Simulation summary

* bare Mo(110) versus amorphous Si3N4 with 4.3 NH2 and 4.3 NH per nm², initial uptake of dicarbonyl(methylcyclopentadienyl)(nitrosyl)molybdenum after the inhibitor acetic acid (100 Pa; a layer with a one-molecule gap in each cell wherever it stays), precursor at 10 Pa: transition-state theory on optB88-vdW//r2SCAN+rVV10 (no better than guessing on published processes) (remark: r2SCAN+rVV10 missed its lab check on sticking probabilities; first steps on ideal surfaces, not a film's selectivity; one patch of a glass that a learned potential made; the slab has a lower form; this approach missed its lab check on selectivity) log10 of the uptake rate on Mo(110) over that on Si3N4 (150 °C) 12.8